Relaxed structures from a DFT study of the gas-phase oxidative addition CuI + N2H4 → Cu(NH2)2I

They can include metastable forms and fragments. Learned potentials proposed many of the starting structures.

A free molecule (1 Cu, 4 H, 1 I and 2 N atoms, singlet), relaxed in ωB97X-D3(BJ):
8
pbc="F F F"
Cu 0.086 -0.047 0.145
I -1.814 0.795 -1.201
N -0.085 -0.159 1.935
H -0.688 -0.851 2.369
H -0.11 0.669 2.52
N 0.929 -0.194 -1.525
H 1.118 0.657 -2.05
H 0.563 -0.869 -2.194

A free molecule (1 Cu, 4 H, 1 I and 2 N atoms, triplet), relaxed in ωB97X-D3(BJ):
8
pbc="F F F"
Cu -0.165 0.01 0.037
I 1.716 1.504 -0.941
N -1.848 0.598 0.239
H -2.182 1.155 1.018
H -2.551 0.615 -0.492
N 1.307 -1.162 0.091
H 2.049 -1.09 0.781
H 1.674 -1.63 -0.733
